First-principles data

half-Heusler LiInSn in F-43m / DFT-r2SCAN / net magnetic moment μ: 0.0 μB/atom
Ti₃SiN in Cmcm, No. 63 / DFT-r2SCAN / net magnetic moment μ: 0.0 μB/atom
Na3V3O8 in P-3m1 / DFT-r2SCAN (remark: the magnetic order is undecided) / net magnetic moment μ: 0.0 μB/atom
Ti5CuSb3 in P63/mcm / DFT-r2SCAN / net magnetic moment μ: 0.0 μB/atom
rutile manganous fluoride / r2SCAN+U / net magnetic moment μ: 0.0 μB/atom
Ni₄Pt₅ in C2/m, No. 12 / DFT-r2SCAN / net magnetic moment μ: 0.6 μB/atom
Y₄FeGe₈ in Pmm2, No. 25 / DFT-r2SCAN / net magnetic moment μ: 0.0 μB/atom
ordered ZnGeAs₀.₅P₁.₅ in C2, No. 5 / DFT-r2SCAN / net magnetic moment μ: 0.0 μB/atom
TiV₇ in R-3m, No. 166 / DFT-PBEsol / net magnetic moment μ: 0.0 μB/atom
Zr₂CuSi in P2₁/m, No. 11 / DFT-r2SCAN / net magnetic moment μ: 0.1 μB/atom
body-centered tetragonal lithium boronitride / DFT-r2SCAN / net magnetic moment μ: 0.0 μB/atom
Mn3Co4Ge in I4/mmm / DFT-r2SCAN / net magnetic moment μ: 1.6 μB/atom
La₂RuN₃ in Immm, No. 71 / DFT-r2SCAN / net magnetic moment μ: 0.0 μB/atom
Ca₅Ni₃ in I4/mcm, No. 140 / DFT-r2SCAN / net magnetic moment μ: 0.0 μB/atom
FeCo₄ in I4/m, No. 87 / DFT-r2SCAN / net magnetic moment μ: 2.1 μB/atom; vs measured: Fe0.2Co0.8 (alloy): saturation moment per atom 1.95 μB
triiron silicide in Fm-3m, No. 225 / OFR2 / net magnetic moment μ: 1.2 μB/atom; vs measured: saturation moment per atom 1.21 μB (D0_3 (AlFe3 type), 6.5 K)
CdGa₂SnAs₄ in I-42m, No. 121 / DFT-r2SCAN / net magnetic moment μ: 0.0 μB/atom
Ti₃C₂S in P6₃/mmc, No. 194 / DFT-r2SCAN / net magnetic moment μ: 0.0 μB/atom
Th₃Sn₂N₂ in C2/m, No. 12 / r2SCAN+rVV10 / net magnetic moment μ: 0.0 μB/atom
ZrMo3N4 in Pm-3m / DFT-r2SCAN / net magnetic moment μ: 0.1 μB/atom
rock-salt CaO in Fm-3m / r2SCAN+rVV10 / net magnetic moment μ: 0.0 μB/atom
RbAgTe in P6₃/mmc, No. 194 / r2SCAN+rVV10 / net magnetic moment μ: 0.0 μB/atom
Ti₃CS in Cmcm, No. 63 / DFT-r2SCAN / net magnetic moment μ: 0.0 μB/atom
Rb₂Sr₃I₈ in C2/m, No. 12 / DFT-r2SCAN / net magnetic moment μ: 0.0 μB/atom
Ba₂SrPd in Immm, No. 71 / DFT-r2SCAN / net magnetic moment μ: 0.0 μB/atom
dipotassium dimolybdate in P-1, No. 2 / r2SCAN+U / net magnetic moment μ: 0.0 μB/atom
NaBeAsO₄ in I-4, No. 82 / r2SCAN+rVV10 / net magnetic moment μ: 0.0 μB/atom
Y2MnSe4 in Fd-3m / DFT-HSE06 / net magnetic moment μ: 0.0 μB/atom
Ra₆Ca₇H₂₆ in C2/m, No. 12 / DFT-r2SCAN / net magnetic moment μ: 0.0 μB/atom
Li3TlCl6 in C2/m / DFT-r2SCAN / net magnetic moment μ: 0.0 μB/atom
Eu₃GeO in Imma, No. 74 / DFT-r2SCAN / net magnetic moment μ: 4.2 μB/atom
K6Li2MnMo6O24·12H2O in R-3m / r2SCAN+U+rVV10 (remark: the magnetic order is undecided) / net magnetic moment μ: 0.0 μB/atom